DFT results

Mg-Rh-Ag compound Mg3RhAg in Cmcm | r2SCAN | colour parameter L*: 78 | a*: 8 | CIELAB b*: 0.00 | chroma (C*ab): 8